Calculated properties

formula, symmetry, theory, result
CaNiIr2Ga4, #166, r²SCAN, absorption of a small sphere in water (400 to 700 nm) 20 μm²/μm³; absorption of a small sphere in water (700 to 1350 nm) 5.5 μm²/μm³
Sn3Te, #123, HSE06, calculated band gap with spin-orbit coupling 0.00 eV
Na3B5O9·H2O, #29, r²SCAN shifted to the HSE06 gap, refractive index at long wavelengths 1.54; electronic permittivity 2.38; refractive index at 589 nm 1.55; birefringence at long wavelengths 0.007; birefringence at 589 nm 0.007; Abbe number 84
CaTaIr, #129, r²SCAN, permittivity at 633 nm (ε1) 8.8; permittivity at 633 nm (ε2) 12
CaLa2Ir, R-3m, r²SCAN, resistivity times mean free path along worst axis 20.7 ×10⁻¹⁶ Ω m²
LiAuGa2Se4, #82, r²SCAN, electron mass (in the ab plane) 0.14 m_e; electron mass (along c) 0.16 m_e
Rb3Cu2HgF9, #5, r²SCAN+U, nearest neighbours (Cu–F) 1.89 Å; nearest neighbours (Hg–F) 2.23 Å; nearest neighbours (Rb–F) 2.84 Å
Ba2CeMnS5, Cmc21, r²SCAN+rVV10, magnetic moment 0.00 μB per atom
HfZrCO, R3m, r²SCAN, width of hyperbolic range 0.73 eV; mean interband ε2 from 800 to 2500 nm 22
Ba3Cr(BO3)3, #148, r²SCAN+U, volume 13.2 Å³ per atom
LaAcO2(O2), #8, r²SCAN, r2SCAN gap without the coupling 3.85 eV
Y6RhSb2, #189, r²SCAN+rVV10, states at the Fermi level per eV per atom of its element (Y 4d) 0.57; states at the Fermi level per eV per atom of its element (Rh 4d) 0.18; states at the Fermi level per eV per atom of its element (Sb 5s) 0.012; states at the Fermi level per eV per atom of its element (Sb 5p) 0.067